hexagonal CuNi₄La in P6̄m2, +1.5% uniaxial strain along [0001], other dimensions held | CHGNet 0.3.0 (machine-learned potential) | ΔE vs. the undeformed cell: 1.753 meV/atom | stress along the uniaxial loading direction (positive for tension): 2.507 GPa
trigonal ZnMgO₂ in P3m1, +1.5% shear strain between [1-100] and [11-20] | GGA-PBE | ΔE vs. the undeformed cell: 0.380 meV/atom | shear stress τ: 0.668 GPa
trigonal SiC in P3m1, +1.12% shear strain between [0001] and [1-100] | GGA-PBEsol | ΔE vs. the undeformed cell: 0.645 meV/atom | shear stress τ: 1.784 GPa
trigonal GeTi₃O₈ in P312, -3% uniaxial strain along [0001] | GGA-PBEsol | ΔE vs. the undeformed cell: 4.669 meV/atom | stress along the uniaxial loading direction (positive for tension): -2.078 GPa
monoclinic MoW₃Nb₄ in Pm, -4.5% biaxial strain in the (001) plane, other dimensions held | PET-MAD-S 1.6 (machine-learned potential) | ΔE vs. the undeformed cell: 86.99 meV/atom | average in-plane stress (tensile positive): -20.48 GPa
cubic AgCs₂SbCl₆, +3.6% shear strain between [110] and [001] | TPSS | ΔE vs. the undeformed cell: 1.003 meV/atom | shear stress τ: 0.285 GPa
hexagonal NiCrAs in P6̄2m, +6.75% shear strain between [11-20] and [1-100] | CHGNet 0.3.0 (machine-learned potential) | ΔE vs. the undeformed cell: 4.211 meV/atom | shear stress τ: 1.584 GPa
orthorhombic PtSi in Pnma, +1.5% uniaxial strain along [100], other dimensions held | MACE-MPA-0 (machine-learned potential) | ΔE vs. the undeformed cell: 2.831 meV/atom | stress along the uniaxial loading direction (positive for tension): 3.867 GPa
rhombohedral RuZrN₂ in R3̄m, -3% uniaxial strain along [11-20] | SevenNet-0+D3(BJ) (machine-learned potential) | ΔE vs. the undeformed cell: -1.047 meV/atom | stress along the uniaxial loading direction (positive for tension): 1.852 GPa
orthorhombic ZnCdO₂ in Pmc2₁, +0.5% uniaxial strain along [100] | GGA-PBE | ΔE vs. the undeformed cell: 0.077 meV/atom | stress along the uniaxial loading direction (positive for tension): 0.412 GPa
trigonal Lu₂Y₂La₂O₉ in P3m1, +1.2% uniaxial strain along [0001] | GGA-PBE | ΔE vs. the undeformed cell: 0.725 meV/atom | stress along the uniaxial loading direction (positive for tension): 1.338 GPa
monoclinic In₂Cu₂Se₃S in C2, +1.6% uniaxial strain along [010] | GGA-PBE | ΔE vs. the undeformed cell: 0.546 meV/atom
monoclinic Ni₂Pd₂GeSi₃ in Pm, -1% biaxial strain in the (001) plane | SevenNet-l3i5 (machine-learned potential) | ΔE vs. the undeformed cell: 1.188 meV/atom | average in-plane stress (tensile positive): -1.348 GPa
orthorhombic Hg₃CdSTe₃ in Pmm2, +0.75% uniaxial strain along [100] | PET-OMAD-S (machine-learned potential) | ΔE vs. the undeformed cell: 0.197 meV/atom | stress along the uniaxial loading direction (positive for tension): 0.264 GPa
tetragonal Cd₂SeTe in P4̄m2, +3% biaxial strain in the (001) plane | WC | ΔE vs. the undeformed cell: 6.645 meV/atom | average in-plane stress (tensile positive): 1.162 GPa
monoclinic CuTa in C2/m, -1.5% uniaxial strain along [100] | ADP (force field) (remark: doubtful: it relaxed to a cell whose proportions differ from the given one's by over 8%) | ΔE vs. the undeformed cell: 0.598 meV/atom | stress along the uniaxial loading direction (positive for tension): -0.556 GPa